{"compound": "zircon-type hafnium orthosilicate", "system": "Zn(Hf), charge -1, spin 1/2, about Cs symmetry, nucleus: Hf with 8 O at 2.08 to 2.30 Å, 2.16 Å from the atom with the most spin", "method": "HSE", "remark": "this charge is never the stable one", "N↑ − N↓ in the atom's Voronoi cell [electrons]": -0.010, "spin-up minus spin-down p occupation in the atom's PAW sphere [electrons]": -0.001, "Nd↑ − Nd↓ in the atom's PAW sphere [electrons]": -0.010}
{"compound": "zinc blende SiGe", "system": "Mn(Si), an ordered alloy, charge +1, spin 1, about Td symmetry, nucleus: Ge with 3 Si at 2.39 Å and 1 Mn at 2.51 Å, 2.51 Å from the atom with the most spin, mean of 4 alike", "method": "PBEsol on HSE06 geometries", "remark": "may be spin-contaminated", "N↑ − N↓ in the atom's Voronoi cell [electrons]": -0.106}
{"compound": "4H-SiC", "space_group": "P63mc", "system": "Be on Si's site next to F on C's site, 4H polytype, charge 0, spin 1/2, on the hexagonal site of Si and the quasi-cubic site of C, about C1 symmetry, nucleus: F with 2 Si at 1.85 Å, part of the defect, 2.58 Å from the atom with the most spin", "method": "PBEsol on HSE06 geometries", "remark": "this charge is never the stable one", "N↑ − N↓ in the atom's Voronoi cell [electrons]": 0.105}
{"compound": "Si (elemental silicon)", "system": "Ni(i)–Ga(Si) pair, charge 0, spin 1/2, about Cs symmetry, nucleus: Si with 4 Si at 2.36 Å, 5.88 Å from the atom with the most spin, mean of 2 alike", "method": "HSE", "N↑ − N↓ in the atom's Voronoi cell [electrons]": 0.014, "s-projected spin magnetization within the atom's PAW sphere [electrons]": 0.001, "spin-up minus spin-down p occupation in the atom's PAW sphere [electrons]": 0.005, "Nd↑ − Nd↓ in the atom's PAW sphere [electrons]": 0.001}
{"compound": "m-hafnium dioxide", "system": "Hg(Hf), charge -1, spin 1/2, about C1 symmetry, nucleus: Hg with 6 O at 2.12 to 2.40 Å, part of the defect, 2.21 Å from the atom with the most spin", "method": "r²SCAN on HSE06 geometries", "N↑ − N↓ in the atom's Voronoi cell [electrons]": 0.197}
{"compound": "rutile SnO2", "space_group": "P42/mnm", "system": "In on Sn's site, charge 0, spin 1/2, about Cs symmetry, nucleus: Sn with 6 O at 2.04 to 2.07 Å, 4.74 Å from the atom with the most spin", "method": "HSE", "N↑ − N↓ in the atom's Voronoi cell [electrons]": 0.000}
{"compound": "GaP (gallium(III) phosphide)", "system": "V(P)–Mg(Ga) pair, charge +1, spin 1/2, about C3v symmetry, nucleus: Ga with 3 P at 2.32 Å, with the most spin, mean of 3 alike", "method": "PBEsol on HSE06 geometries", "remark": "this charge is never the stable one", "N↑ − N↓ in the atom's Voronoi cell [electrons]": 0.167}
{"compound": "GaN (gallium(III) nitride)", "system": "Ag(Ga), charge +1, spin 3/2, about C3v symmetry, nucleus: Ag with 4 N at 2.14 Å, part of the defect and with the most spin", "method": "r²SCAN on HSE06 geometries", "N↑ − N↓ in the atom's Voronoi cell [electrons]": 0.552}